r2SCAN-D4//PBE0-D3(BJ) run on gas-phase reaction AlMe(OH)2 → AlMe(OH) + OH (remark: not checked against measurements) finished: BDE_298 = 520.2 kJ/mol
binary-encounter-Bethe (BEB) theory on Hartree-Fock orbitals with an ωB97M-V threshold run on gaseous Si(NEt2)2, name: bis(diethylamido)silicon (remark: not checked against measurements) finished: Maxwellian electron-impact ionization rate coefficient at T_e = 2 eV = 1.1e-15 m³/s, Maxwellian electron-impact ionization rate coefficient at T_e = 3 eV = 6.9e-15 m³/s, Maxwellian electron-impact ionization rate coefficient at T_e = 5 eV = 4e-14 m³/s, Maxwellian electron-impact ionization rate coefficient at T_e = 10 eV = 2e-13 m³/s
a collision-limit estimate on ωB97M(2)//PBE0-D3(BJ) run on gas-phase reaction [AlMe2(OiPr)]2 → 2 AlMe2(OiPr) (remark: not checked against measurements) finished: common logarithm of an upper bound on the high-pressure-limit rate constant in s⁻¹ at 200 °C = -6.3, common logarithm of an upper bound on the high-pressure-limit rate constant in s⁻¹ at 300 °C = -1.6, common logarithm of an upper bound on the high-pressure-limit rate constant in s⁻¹ at 400 °C = 1.6
r2SCAN-D4/SMD//B3LYP-D4 run on H3PO4-mediated Si–O bond scission in the SiO2 model cluster Si(OH)F2-OSiH3 in water, 3 further explicit waters, etchant at 1 mol/L, associative path (remark: this method missed its lab check; in ωB97M-V/SMD it lies below a neighboring minimum, so is no barrier from that side) finished: ΔG‡(TS2, H transfer) measured from the separated reactants at 25 °C = 35.0 kJ/mol